First-principles data

gaseous OsOF⁺, singlet, cation of: fluorooxoosmium
functional: ωB97X-D3(BJ)
remark: a ground state's spin is unsure
harmonic wavenumber (mode 1 of 3 in ascending order): 122 cm-1
harmonic wavenumber (mode 2 of 3 in ascending order): 779 cm-1
harmonic wavenumber (mode 3 of 3 in ascending order): 1182 cm-1